Computed values

We ran r2SCAN on VCrRhIr (space group Pmmm) and found that its elastic constant C11 is 387 GPa, its elastic constant C12 is 184 GPa, its elastic constant C13 is 199 GPa, its elastic constant C22 is 338 GPa, its elastic constant C23 is 171 GPa and its elastic constant C33 is 349 GPa.
We ran r2SCAN on ScNb2C2 (space group C2/c) and found that its elastic constant C11 is 319 GPa, its elastic constant C12 is 107 GPa, its elastic constant C13 is 139 GPa, its elastic constant C22 is 331 GPa, its elastic constant C23 is 90.1 GPa and its elastic constant C33 is 366 GPa.
When PtCuZn3Sn2 (space group P63/mmc) is calculated with r2SCAN, the elastic constant C11 is 144 GPa, the elastic constant C12 is 78.1 GPa, the elastic constant C13 is 67.9 GPa, the elastic constant C33 is 205 GPa and the elastic constant C44 is 34.5 GPa.
When C16H16Cl4N2O6U (space group P-1) is calculated with r²SCAN+rVV10, the elastic constant C24 is 2.4 GPa, the elastic constant C25 is -1.7 GPa, the elastic constant C26 is -0.5 GPa, the elastic constant C34 is 1.4 GPa, the elastic constant C35 is 13.8 GPa and the elastic constant C36 is -2.9 GPa.
We ran r²SCAN+rVV10 on La3SnO (space group Pm-3m) and found that its elastic constant C11 is 138 GPa, its elastic constant C12 is 47.3 GPa and its elastic constant C44 is 34.7 GPa.
We ran r2SCAN on Ca3PdAl3 (space group C2/m) and found that its elastic constant C11 is 73.3 GPa, its elastic constant C12 is 32.0 GPa, its elastic constant C13 is 32.2 GPa, its elastic constant C22 is 51.2 GPa, its elastic constant C23 is 40.5 GPa and its elastic constant C33 is 87.8 GPa.
We ran r2SCAN on Sc2Pd2GaAl3 (space group Cm) and found that its elastic constant C44 is 93.2 GPa, its elastic constant C55 is 69.4 GPa, its elastic constant C66 is 44.5 GPa, its elastic constant C15 is -1.8 GPa, its elastic constant C25 is 3.1 GPa and its elastic constant C35 is 0.7 GPa.
We ran r2SCAN on LaAl3(BO3)4 (space group R32) and found that its elastic constant C11 is 391 GPa, its elastic constant C12 is 203 GPa, its elastic constant C13 is 105 GPa, its elastic constant C33 is 244 GPa, its elastic constant C44 is 74.1 GPa and its elastic constant C14 is 19.4 GPa.
We ran r²SCAN+rVV10 on LaSbAs2 (space group Cm) and found that its elastic constant C46 is -4.6 GPa.
When MnInCr4Se8 (space group F-43m) is calculated with r2SCAN, the elastic constant C11 is 85.6 GPa, the elastic constant C12 is 60.2 GPa and the elastic constant C44 is 34.4 GPa.
We ran r2SCAN on Pt2InGe (space group Pmmn) and found that its elastic constant C44 is 64.4 GPa, its elastic constant C55 is 6.7 GPa and its elastic constant C66 is 67.2 GPa.
We ran r²SCAN+U on FeF2 (space group C2/m) and found that its elastic constant C44 is 24.7 GPa, its elastic constant C55 is 11.3 GPa, its elastic constant C66 is 33.3 GPa, its elastic constant C15 is -23.4 GPa, its elastic constant C25 is -16.4 GPa and its elastic constant C35 is -15.5 GPa.
We ran r²SCAN+U on BaDyFe4O7 (space group P1) and found that its elastic constant C24 is 5.5 GPa, its elastic constant C25 is -2.2 GPa, its elastic constant C26 is 0.6 GPa, its elastic constant C34 is 10.1 GPa, its elastic constant C35 is -3.7 GPa and its elastic constant C36 is -3.5 GPa.
We ran r²SCAN+rVV10 on BaZn (space group P63/mmc) and found that its elastic constant C11 is 31.8 GPa, its elastic constant C12 is 16.9 GPa, its elastic constant C13 is 8.2 GPa, its elastic constant C33 is 12.1 GPa and its elastic constant C44 is 3.4 GPa.
We ran r2SCAN on K2U3Te4O18 (space group P-1) and found that its elastic constant C24 is -3.0 GPa, its elastic constant C25 is -2.5 GPa, its elastic constant C26 is 10.8 GPa, its elastic constant C34 is -14.3 GPa, its elastic constant C35 is -8.2 GPa and its elastic constant C36 is -2.2 GPa.
We ran r2SCAN on ZrTi2O6 (space group P1) and found that its elastic constant C11 is 339 GPa, its elastic constant C12 is 162 GPa, its elastic constant C13 is 177 GPa, its elastic constant C22 is 220 GPa, its elastic constant C23 is 78.5 GPa and its elastic constant C33 is 328 GPa.